DFT results

At the r2SCAN level, CaY<sub>2</sub>Cu<sub>2</sub>AgIn<sub>3</sub> (Amm2) shows an interband ε<sub>2</sub> at 3 eV of 14 and an interband ε<sub>2</sub> at 5 eV of 5.0.
At the r2SCAN level, Zn<sub>4</sub>Ga<sub>5</sub>Al<sub>2</sub> (Immm) shows an interband ε<sub>2</sub> at 3 eV of 9.3 and an interband ε<sub>2</sub> at 5 eV of 1.7.
At the r2SCAN level, rock salt indium phosphide shows an interband ε<sub>2</sub> at 0.5 eV of 4.1, an interband ε<sub>2</sub> at 0.75 eV of 0.99, an interband ε<sub>2</sub> at 1 eV of 0.34, an interband ε<sub>2</sub> at 1.25 eV of 0.13, an interband ε<sub>2</sub> at 1.5 eV of 0.12 and an interband ε<sub>2</sub> at 2 eV of 6.8.
At the r2SCAN level, MgZr<sub>4</sub>Rh (P4/mmm) shows an interband ε<sub>2</sub> at 0.5 eV of 55, an interband ε<sub>2</sub> at 0.75 eV of 50, an interband ε<sub>2</sub> at 1 eV of 45, an interband ε<sub>2</sub> at 1.25 eV of 36, an interband ε<sub>2</sub> at 1.5 eV of 27 and an interband ε<sub>2</sub> at 2 eV of 26.
At the r2SCAN level, Y<sub>2</sub>Ni<sub>2</sub>Ga (C2/c) shows an interband ε<sub>2</sub> at 3 eV of 11 and an interband ε<sub>2</sub> at 5 eV of 7.1.
According to r2SCAN, CaScIn (Pnma) has an interband ε<sub>2</sub> at 3 eV of 7.3 and an interband ε<sub>2</sub> at 5 eV of 5.7.
According to r²SCAN+rVV10, LaSnOTe2 (P4/nmm) has an interband ε<sub>2</sub> at 3 eV of 6.2 and an interband ε<sub>2</sub> at 5 eV of 8.4.
According to r2SCAN, NdRhGe<sub>2</sub> (Cmcm) has an interband ε<sub>2</sub> at 0.5 eV of 33, an interband ε<sub>2</sub> at 0.75 eV of 25, an interband ε<sub>2</sub> at 1 eV of 21, an interband ε<sub>2</sub> at 1.25 eV of 18, an interband ε<sub>2</sub> at 1.5 eV of 17 and an interband ε<sub>2</sub> at 2 eV of 14.
According to r2SCAN, Hf3Pd2AuAl3 (P-62m) has an interband ε<sub>2</sub> at 3 eV of 13 and an interband ε<sub>2</sub> at 5 eV of 11.
At the r2SCAN level, Ta<sub>3</sub>Nb<sub>7</sub> (C2/m) shows an interband ε<sub>2</sub> at 0.5 eV of 25, an interband ε<sub>2</sub> at 0.75 eV of 9.4, an interband ε<sub>2</sub> at 1 eV of 8.6, an interband ε<sub>2</sub> at 1.25 eV of 10, an interband ε<sub>2</sub> at 1.5 eV of 11 and an interband ε<sub>2</sub> at 2 eV of 13.
According to r2SCAN, Mg<sub>4</sub>Rh<sub>2</sub>PdAg (R-3m) has an interband ε<sub>2</sub> at 3 eV of 8.8 and an interband ε<sub>2</sub> at 5 eV of 3.7.
According to r2SCAN, ScMgIr<sub>4</sub> (F-43m) has an interband ε<sub>2</sub> at 0.5 eV of 86, an interband ε<sub>2</sub> at 0.75 eV of 80, an interband ε<sub>2</sub> at 1 eV of 56, an interband ε<sub>2</sub> at 1.25 eV of 47, an interband ε<sub>2</sub> at 1.5 eV of 47 and an interband ε<sub>2</sub> at 2 eV of 51.
At the r2SCAN level, TiNbZn (P4/nmm) shows an interband ε<sub>2</sub> at 0.5 eV of 35, an interband ε<sub>2</sub> at 0.75 eV of 60, an interband ε<sub>2</sub> at 1 eV of 67, an interband ε<sub>2</sub> at 1.25 eV of 52, an interband ε<sub>2</sub> at 1.5 eV of 43 and an interband ε<sub>2</sub> at 2 eV of 22.
At the r2SCAN level, La<sub>2</sub>Pt<sub>3</sub>Al<sub>4</sub>Ge (P-4m2) shows an interband ε<sub>2</sub> at 3 eV of 9.8 and an interband ε<sub>2</sub> at 5 eV of 8.2.
At the r2SCAN level, Ba<sub>2</sub>Cu<sub>4</sub>InGe<sub>3</sub> (P-4m2) shows an interband ε<sub>2</sub> at 0.5 eV of 54, an interband ε<sub>2</sub> at 0.75 eV of 32, an interband ε<sub>2</sub> at 1 eV of 24, an interband ε<sub>2</sub> at 1.25 eV of 22, an interband ε<sub>2</sub> at 1.5 eV of 17 and an interband ε<sub>2</sub> at 2 eV of 11.
At the r2SCAN level, LaMg<sub>5</sub>Sn<sub>2</sub> (Immm) shows an interband ε<sub>2</sub> at 0.5 eV of 56, an interband ε<sub>2</sub> at 0.75 eV of 49, an interband ε<sub>2</sub> at 1 eV of 37, an interband ε<sub>2</sub> at 1.25 eV of 33, an interband ε<sub>2</sub> at 1.5 eV of 26 and an interband ε<sub>2</sub> at 2 eV of 20.